Within r2SCAN+U, CaLaCrVO₆ [No. 7] is found to have a me*[010] of 3.9 m0 and an a-axis electron effective mass of 5.1 m0. Within r2SCAN+rVV10, CsOsHCl₆ [No. 2] is found to have a V/N of 24.6 Å3/atom. Within r2SCAN+rVV10, Ag₂ReCl₆ [No. 148] is found to have a bulk modulus K of 28 GPa. Within r2SCAN+rVV10, Rb₂CdUSe₄ [No. 10] is found to have a calculated Eg (direct) of 0.74 eV. Within r2SCAN, Fe₅NiSi₂ [No. 115] is found to have a lightness (L*) of 78, a CIELAB a* (+ red, − green) of 2, a b* coordinate in CIELAB colour space of 0.00 and a CIELAB chroma C* of 2. Ru3Pt2 [C2/m] was studied in r2SCAN, where its average Bader volume of Ru equals 13.2 Å3 and its average Bader volume of Pt equals 15.6 Å3. RhPt₈Al₂ [No. 12] was studied in r2SCAN, where its real permittivity ε′ at 633 nm equals -13 and its ε2 at 633 nm equals 24. Within r2SCAN, Ca₂MgAu₄Si₃ [No. 115] is found to have an average Bader volume of Ca of 13.9 Å3, an average Bader volume of Mg of 6.1 Å3, an average Bader volume of Au of 27.4 Å3 and an average Bader volume of Si of 17.3 Å3.